Hf6FeBi2 (P-62m) by DFT (r2SCAN) → nearest neighbours (Hf–Fe) 2.59 Å, nearest neighbours (Hf–Bi) 3.03 Å
orthorhombic LaZrS3 (Cmcm) by DFT (r2SCAN) (remark: metallic, and in good metals electrons carry most of the heat) → bulk over shear modulus 2.04, longitudinal sound speed 5.57 km/s, transverse sound speed 3.03 km/s, mean sound speed 3.38 km/s, Debye temperature 358 K, minimum lattice thermal conductivity 0.82 W/(m K)
monoclinic Rb2Hg3Cl8 (C2/m) by r2SCAN+rVV10 shifted to the HSE06 gap → refractive index at long wavelengths 1.76, electronic permittivity 3.11, refractive index at 589 nm 1.80, birefringence at long wavelengths 0.183, birefringence at 589 nm 0.200, Abbe number 28
Sr3Sn2Si2 (Immm) by DFT (r2SCAN) → density 4.44 g/cm³
tetragonal MgCoGe (P4/nmm) by DFT (r2SCAN) → colour CIELAB (L*) 71, colour CIELAB (a*) 0.00, colour CIELAB (b*) 5, colour CIELAB (C*) 5
monoclinic VF3 (C2/c) by r2SCAN+U → net moment 0.50 μB per atom
Rb2Cd2BiAs (P4mm) by r2SCAN+rVV10 → electron mass (in the ab plane) 0.13 m_e, electron mass (along c) 3.3 m_e
rhombohedral Na3Ir(NO2)6 (R-3m) by DFT (r2SCAN) → energy of formation -0.75 eV per atom
LiBaF3 (Pm-3m) by DFT (r2SCAN) → mean Bader basin volume (Li) 2.7 Å³, mean Bader basin volume (Ba) 21.6 Å³, mean Bader basin volume (F) 12.9 Å³
orthorhombic CdNiSnO4 (Imma) by r2SCAN+U → electron density of states mass 0.26 m_e, effective density of conduction states at 300 K 3.3e+18 per cm³, distance to the next conduction band of its spin 2.29 eV, hole mass 2.3 m_e, hole density of states mass 5.7 m_e, effective density of valence states at 300 K 3.4e+20 per cm³
trigonal Sc3TiC2Se2 (P3m1) by DFT (r2SCAN) → interband ε2 (3 eV) 9.5, interband ε2 (5 eV) 9.5
Nd(S2O7)(HSO4) (P21/c) by DFT (r2SCAN) (remark: 4f levels left out) → calculated least direct gap 6.28 eV
B2 PdBe (Pm-3m) by DFT (r2SCAN) → states at the Fermi level 0.46 per eV per atom
monoclinic LiRhP4O12 (C2/c) by DFT (r2SCAN) → r2SCAN gap without the coupling 2.13 eV
orthorhombic Zr3Zn3Ga (Imm2) by DFT (r2SCAN) → bulk modulus 114 GPa
monoclinic Ba2NiMnClF7 (P21/m) by r2SCAN+U → quadrupole coupling size (Mn) 30.9 MHz, highest NQR line (Mn) 9.25 MHz, field gradient Vzz (Cl) 8.73 ×10²¹ V/m², field gradient's asymmetry (Cl) 0.19, quadrupole coupling size (Cl) 17.2 MHz, highest NQR line (Cl) 8.67 MHz